Simulation summary

[DFT (r2SCAN)] MoBa3O6 (P21/c): hull distance = 23 meV/atom, cohesive energy Ec = 5.67 eV/atom, volumetric mass density = 5.94 g/cc
[DFT (r2SCAN)] Zr2La2O5Se2 (I4/mmm): hull distance = 15 meV/atom, cohesive energy Ec = 6.83 eV/atom, volumetric mass density = 5.60 g/cc